DFT results

non-crystalline HfO2 with 6.7 surface OH groups per square nanometer, reaction O-H* + Hf(OiPr)4 → O-Hf(OiPr)3* + iPrOH (Hf(OiPr)4 = tetraisopropoxohafnium) at a full inhibitor layer of aniline (bound by aniline + OH* → C6H6N* + H2O; 4.2 per nm²), 1.19 nm² cell, gas at 10 Pa
functional: transition-state theory on optB88-vdW//r²SCAN+rVV10
remark: not checked against measurements; a surface atom is drawn up, over an unknown barrier; an unconfirmed saddle; crowded by its periodic images; one patch of a glass that a learned potential made; with estimated vibrations
log10(r_net / s⁻¹) per site at 150 °C, competing reactions neglected: -7.1
log10(r_net / s⁻¹) per site at 250 °C, competing reactions neglected: -6.7
log10(r_net / s⁻¹) per site at 350 °C, competing reactions neglected: -6.4

bare TiN(100), reaction [C6H5S]* + MoCl5 → Cl* + [C6H5S]MoCl4* at a full inhibitor layer of benzenethiol (bound by PhSH → C6H5S* + ½ H2; 2.8 per nm²), 1.78 nm² cell, gas at 10 Pa
functional: transition-state theory on r²SCAN+rVV10
remark: not checked against measurements; from a constrained structure, not a true saddle; in the adsorbed product the ligand only bridges to the surface; no saddle was found; the product can fall back, so it assumes a further step that takes 1 s; with estimated vibrations
log10(r_net / s⁻¹) per site at 250 °C, competing reactions neglected: -1.3
log10(r_net / s⁻¹) per site at 400 °C, competing reactions neglected: -0.9
log10(r_net / s⁻¹) per site at 550 °C, competing reactions neglected: -0.6

Ru(0001) (clean surface), reaction HfCp(NMe2)3 → C11H22HfN3* + H* (by C-H scission; HfCp(NMe2)3 = (cyclopentadienyl)tris(dimethylamido)hafnium) at a full inhibitor layer of benzenethiol (bound by PhSH → C6H5S* + ½ H2; 1.9 per nm²), 1.57 nm² cell, gas at 10 Pa
functional: transition-state theory on r²SCAN+rVV10
remark: not checked against measurements; assumes that the H is carried off; the inhibitors move aside, over an unknown barrier; with estimated vibrations
log10(r_net / s⁻¹) per site at 150 °C, competing reactions neglected: -9.3
log10(r_net / s⁻¹) per site at 250 °C, competing reactions neglected: -8.8
log10(r_net / s⁻¹) per site at 350 °C, competing reactions neglected: -8.5

non-crystalline Al2O3 with 7.2 surface OH groups per square nanometer, reaction Mo(CO)6 → Mo(CO)5* + CO at a full inhibitor layer of trimethoxy(phenyl)silane (bound by SiPh(OMe)3 + H* → SiC8H11O2* + CH4O; 1.8 per nm²), 1.11 nm² cell, gas at 10 Pa
functional: transition-state theory on HSE06-D3(BJ)//r²SCAN+rVV10
remark: not checked against measurements; one patch of a glass that a learned potential made; the slab has a lower form; with estimated vibrations
log10(r_net / s⁻¹) per site at 150 °C, competing reactions neglected: -16.5
log10(r_net / s⁻¹) per site at 250 °C, competing reactions neglected: -13.3
log10(r_net / s⁻¹) per site at 350 °C, competing reactions neglected: -11.1

Cu(111) (clean surface), reaction Ru(EtCp)2 → C14H17Ru* + H* (by C-H scission; Ru(EtCp)2 = bis(ethylcyclopentadienyl)ruthenium) at a full inhibitor layer of butyl(dimethylamino)dimethylsilane (bound by SiMe2(nBu)(NMe2) → SiC8H20N* + ½ H2; 1.3 per nm²), 1.48 nm² cell, gas at 10 Pa
functional: transition-state theory on optB88-vdW//r²SCAN+rVV10
remark: not checked against measurements; an unconfirmed saddle; assumes that the H is carried off; with estimated vibrations
log10(r_net / s⁻¹) per site at 150 °C, competing reactions neglected: -9.6
log10(r_net / s⁻¹) per site at 250 °C, competing reactions neglected: -7.9
log10(r_net / s⁻¹) per site at 350 °C, competing reactions neglected: -6.7

W(110) (clean surface), reaction MoF6 → MoF5* + F* at a full inhibitor layer of butanethiol (bound by BuSH → C4H9S* + ½ H2; 6.1 per nm²), less one molecule per cell,, 1.48 nm² cell, gas at 10 Pa
functional: transition-state theory on rev-vdW-DF2//r²SCAN+rVV10
remark: not checked against measurements; an unconfirmed saddle; the inhibitors move aside, over an unknown barrier; the product can fall back, so it assumes a further step that takes 1 s; the reference layer relaxed to a lower form; with estimated vibrations
log10(r_net / s⁻¹) per site at 250 °C, competing reactions neglected: 4.2
log10(r_net / s⁻¹) per site at 400 °C, competing reactions neglected: 4.1
log10(r_net / s⁻¹) per site at 550 °C, competing reactions neglected: 3.7

model SiOCH: methylated a-SiO2, 2.8 Si-CH3 nm⁻², 1.4 OH nm⁻², reaction O-H* + Ru(acac)2(CO)2 → O-Ru(acac)(CO)2* + Hacac (Ru(acac)2(CO)2 = bis(acetylacetonato)dicarbonylruthenium) at a full inhibitor layer of (dimethylamino)trimethylsilane (bound by SiMe3(NMe2) + H* → SiC3H9* + C2H7N; 0.7 per nm²), 1.45 nm² cell, gas at 10 Pa
functional: transition-state theory on HSE06-D3(BJ)//r²SCAN+rVV10
remark: not checked against measurements; from a constrained structure, not a true saddle; one patch of a glass that a learned potential made; the slab may have a lower form; the top may be a constrained point on the way into the layer; with estimated vibrations
log10(r_net / s⁻¹) per site at 150 °C, competing reactions neglected: -13.4
log10(r_net / s⁻¹) per site at 250 °C, competing reactions neglected: -10.6
log10(r_net / s⁻¹) per site at 350 °C, competing reactions neglected: -9.1

amorphous Si3N4 film surface with NH2 and NH site densities of 4.3 and 4.3 nm⁻², respectively, reaction [C6H5O]* + MoCl5 → Cl* + [C6H5O]MoCl4 at a full inhibitor layer of phenol (bound by phenol → C6H5O* + H*; 1.7 per nm²), less one molecule per cell,, 1.16 nm² cell, gas at 10 Pa
functional: transition-state theory on rev-vdW-DF2//r²SCAN+rVV10
remark: not checked against measurements; from a constrained structure, not a true saddle; its edge-sharing tetrahedra may be unusually reactive; its electronic state is in doubt; one patch of a glass that a learned potential made; the slab has a lower form; with estimated vibrations
log10(r_net / s⁻¹) per site at 250 °C, competing reactions neglected: -10.8
log10(r_net / s⁻¹) per site at 400 °C, competing reactions neglected: -8.9
log10(r_net / s⁻¹) per site at 550 °C, competing reactions neglected: -7.7

Mo(110) (clean surface), reaction Mo(CO)6 → Mo(CO)5* + CO* at a full inhibitor layer of acetic acid (bound by AcOH → C2H3O* + O* + ½ H2; 3.9 per nm²), 1.54 nm² cell, gas at 10 Pa
functional: transition-state theory on r²SCAN+rVV10
remark: not checked against measurements; from a constrained structure, not a true saddle; other bonds change too; with estimated vibrations
log10(r_net / s⁻¹) per site at 150 °C, competing reactions neglected: -8.8
log10(r_net / s⁻¹) per site at 250 °C, competing reactions neglected: -7.8
log10(r_net / s⁻¹) per site at 350 °C, competing reactions neglected: -7.1

Mo native oxide, modeled as a-MoO3 with 4.1 OH/nm², reaction O-H* + Mo(PhEt)2 → O-Mo(PhEt)(PhEt·H)* (Mo(PhEt)2 = bis(ethylbenzene)molybdenum), 1.46 nm² cell, gas at 10 Pa
functional: transition-state theory on optB88-vdW//r²SCAN+rVV10
remark: r2SCAN+rVV10 missed its lab check on sticking probabilities; a higher saddle may lie on the way; a lower path may exist; one patch of a glass that a learned potential made; other bonds change too; the product can fall back, so it assumes a further step that takes 1 s; with estimated vibrations
log10(r_net / s⁻¹) per site at 150 °C, competing reactions neglected: -13.2
log10(r_net / s⁻¹) per site at 250 °C, competing reactions neglected: -10.7
log10(r_net / s⁻¹) per site at 350 °C, competing reactions neglected: -9.1
log10(r_net / s⁻¹) per site at 450 °C, competing reactions neglected: -7.9